Calculated properties

crystal & system & functional & remark & energy to detach one atom as an isolated adatom [eV] \\
\hline
5-atom Ti cluster on α-cristobalite SiO$_{2}$(101) at 4.9 F nm⁻² & lowest total energy among the structures sampled, no cluster-surface reaction & DFT-PBEsol & the same calculation in r2SCAN+rVV10 missed its lab check; may include a change of the surface itself; rests on an intact structure that is metastable against reacting with the surface; a cluster changed between flat and heaped in this method; its magnetic state differs between methods; the flat form isn't level & 3.84 \\
Ag_5 cluster on the bare TiN(111) surface with Ti as the outermost layer & lowest total energy among the structures sampled, no cluster-surface reaction & RPBE & the same calculation in r2SCAN+rVV10 missed its lab check; a larger cell may hold a lower, longer shape; the program warned about an electronic state; the slab's magnetism may be an artefact & 0.03 \\
Ni6 cluster on defective freestanding 1L-MoS$_{2}$, with 1 of every 16 top-face S atoms missing & lowest total energy among the structures sampled, no cluster-surface reaction & DFT-PBEsol & the same calculation in r2SCAN+rVV10 missed its lab check; each separated part has a vacancy of its own; rests on an intact structure that is metastable against reacting with the surface; the flat form isn't level & -0.52 \\
a 5-atom Al cluster on hydroxylated α-Al2O3(0001), with 15.3 bridging OH per nm² & lowest form found, unreacted with the surface & DFT-PBEsol & the same calculation in r2SCAN+rVV10 missed its lab check; may include a change of the surface itself; rests on an intact structure that is metastable against reacting with the surface & 2.05 \\
W_6/β-Si$_{3}$N$_{4}$(0001) (bare surface) & lowest total energy among the structures sampled, no cluster-surface reaction & rev-vdW-DF2 & the same calculation in r2SCAN+rVV10 missed its lab check; an atom lies within the surface; rests on an intact structure that is metastable against reacting with the surface; the surface is metastable, as it has a lower form & -0.27 \\